First-principles data

Formula	Symmetry	Case	Theory	Remark	Isotropic ¹³C hyperfine coupling a [MHz]	Axial ¹³C hyperfine coupling b (A∥ = a + 2b) [MHz]
4H-SiC	P63mc	As on Si's site next to Mg on Si's site, 4H polytype, charge +1, spin 1, on the hexagonal site of Si and the quasi-cubic site of Si, about Cs symmetry, nucleus: C with 3 Si at 1.85 to 1.86 Å and 1 Mg at 2.13 Å, with the most spin	r2SCAN on HSE06 geometries	in a test radical the isotropic part was over 25% off the all-electron value	34.4	22.4